{"compound": "hexagonal WTe2", "space_group": "P-6m2, no. 187", "system": "2D form, 2L", "method": "DFT-HSE06", "theoretical Eg [eV]": 1.42, "measured": "WTe2 (1T'): band gap 0.06 eV (monolayer, film, epitaxial, approximate, spin-orbit gap, STS and ARPES)"}